When NaIn3P2Te2 (#115) is calculated with DD-r²SCANH, the theoretical smallest direct gap is 1.534 eV.

When FeB-type TiSi (Pnma) (+1.12% shear strain between [100] and [010]) is calculated with DFT-PBEsol, the lowest optical phonon at the zone centre (negative if imaginary) is 170.9 cm⁻¹.

When strontium iodide (SrI2) (#189) (at the lattice parameters of BaI2) is calculated with DD-RSH-CAM+SOC, the theoretical smallest direct gap is 4.515 eV.

We ran PET-OMAD-S (machine-learned potential) on Sr4Br7Cl (#215) and found that its bulk modulus is 32 GPa.

We ran DFT-PBEsol on Cu2InGaSeS3 (#8) and found that its transverse speed of sound in a polycrystal is 2.448 km/s and its elastic Debye temperature is 300.0 K.

When Ga3PAs2 (P3m1) (+0.5% uniaxial strain along [0001]) is calculated with RS-DDH, the theoretical band gap is 1.34 eV.

We ran TASK on RuCu2Ag intermetallic (#156) and found that its theoretical band gap is 0.00 eV.

When GeMoCSn (#115) is calculated with hybrid DFT (HSE06), the volume is 18.8 Å³ per atom.

We ran DFT (r2SCAN) on ZrRuNiGa intermetallic (#216) and found that its energy of formation is -0.53 eV per atom.

When CrB-type ZrAl (Cmcm) is calculated with WC, the density of states within about 0.2 eV of the Fermi level is 0.749 states/eV per atom.

When K2ScSbTe3S (Pm) is calculated with SevenNet-0+D3(BJ) (machine-learned potential), the shear modulus (Hill average) is 12.26 GPa, the Young's modulus (Hill average) is 32.15 GPa, the highest zone-centre vibration of the computed cell is 220.9 cm⁻¹, the energy of mixing from K2ScSbTe4 and K2ScSbS4 in the P2/m structure is 23.75 meV/atom, the Poisson's ratio (Hill average) is 0.311 and the longitudinal speed of sound in a polycrystal is 3.179 km/s.

We ran DFT (r2SCAN) on magnesium cadmium oxide (MgCd4O5) (#87) (+1% biaxial strain parallel to (100)) and found that its lowest optical phonon at the zone centre (negative if imaginary) is 41.42 cm⁻¹.